{"compound": "Si(CH3)2(OH)* fragmentation step giving Si(CH3)2* + OH* on an W(110) slab", "method": "harmonic transition-state theory on r2SCAN+rVV10//rev-vdW-DF2", "remark": "the same calculation in rev-vdW-DF2 missed its lab check on barriers", "log10 k_fwd (s⁻¹) at 200 °C": 6.1, "log10 k_fwd (s⁻¹) at 300 °C": 7.4, "log10 k_fwd (s⁻¹) at 400 °C": 8.3, "lg(k_rev/s⁻¹) at 300 °C, site-normalised, unit coverages": 5.1}
{"compound": "*BF2 → *BF + *F on Mo(321) predosed with boron to 23.4 atoms nm⁻²", "system": "supercell area of 1.11 nm²", "method": "optB88-vdW//rev-vdW-DF2", "remark": "the same calculation in rev-vdW-DF2 missed its lab check on clean surfaces' barriers; the layer has a lower arrangement that the search missed; the barrier may be too high, as the path starts above the reactants' lowest state; the surface itself rearranges; the layer rearranges into a lower form than its reference", "E_a from the adsorbed reactant [eV]": 1.18, "change in transition-state energy from the clean surface, with both energies relative to the gas [eV]": 0.86}
{"compound": "near-interfacial V_O in an amorphous ZrO2/SiO2 bilayer, both layers amorphous", "system": "2-coordinated site (all Si) in amorphous SiO2, 3.1 Å away from interface 1", "method": "HSE06", "remark": "one site in one model; this method missed its lab check", "Fermi-contact term A_iso for Si-29, atom of highest spin density, q = +1 [MHz]": -1153.7}
{"compound": "Hf(OMe)4 adsorbed on hydroxylated α-Al2O3(0001), with 15.3 bridging OH per nm²", "system": "adsorbed without dissociation, 0.73/nm²", "method": "r2SCAN+rVV10", "slab deformation energy [eV]": 1.00, "adsorbate strain energy (distortion/interaction analysis) [eV]": 1.74, "adsorbate-surface interaction energy relative to the deformed fragments [eV]": -4.63, "dispersion component of the adsorption energy from the nonlocal correlation functional [eV]": -0.68}